First-principles data

1. monoclinic LiMn₂P₂O₈ [P2₁]: r²SCAN+U net spin moment 0.00 μB/atom
2. FeNi3Ga2 [P-3m1]: r²SCAN net spin moment 0.00 μB/atom
3. cubic Cu₂Hf₄O [Fd3̄m]: r²SCAN net spin moment 0.17 μB/atom
4. La2NiPtO6 [C2/m]: r²SCAN+U net spin moment 0.00 μB/atom
5. orthorhombic RuFeTi₄ [Amm2]: r²SCAN net spin moment 0.00 μB/atom
6. cubic IrCeSi [P2₁3]: r²SCAN net spin moment 0.00 μB/atom
7. monoclinic V₂Tl₃NaCl₉ [C2/m]: r²SCAN+U+rVV10 net spin moment 0.00 μB/atom
8. monoclinic Co₃TiP₂ [C2/m]: r²SCAN net spin moment 0.00 μB/atom
9. trigonal FeZnAgF₆ [P3̄1c]: r²SCAN+U net spin moment 0.00 μB/atom
10. lacunar spinel Mo₄AlS₈ [F4̄3m]: r²SCAN net spin moment 0.08 μB/atom
11. orthorhombic Ga₃PtV₁₂ [Pmmm]: r²SCAN net spin moment 0.00 μB/atom
12. rhombohedral NpNa₂KF₆ [R3]: r²SCAN net spin moment 0.40 μB/atom
13. V6PtGa [Amm2]: r²SCAN net spin moment 0.01 μB/atom
14. monoclinic ScNiKS₃ [P2₁/m]: r²SCAN net spin moment 0.00 μB/atom
15. tetragonal AgY₃ [P4/mmm]: r²SCAN net spin moment 0.57 μB/atom
16. YSc12In3 [P4/mmm]: r²SCAN net spin moment 0.00 μB/atom